First-principles data

Formula	Method	Shortest bond from adsorbate C to surface Ru [Å]	Shortest bond from adsorbate H to surface Ru [Å]	Longest C-H bond length within the adsorbate [Å]	Longest C-C bond length within the adsorbate [Å]
CHCHCHCH adsorbed on Ru(0001)	rev-vdW-DF2	2.06	2.00	1.15	1.46